DFT results

According to DFT (r2SCAN), a neutral Ge vacancy in a sheet of GeSb2SeTe3 (28-atom cell, from the pure elements) (remark: doubtful: it includes the strain energy of another functional's geometry) has a formation energy E_f of 1.08 eV.
According to r2SCAN+D3(BJ), a neutral Ac vacancy in AcH2 (Fm-3m) (48-atom cell, H-rich) has a formation energy E_f of 1.66 eV.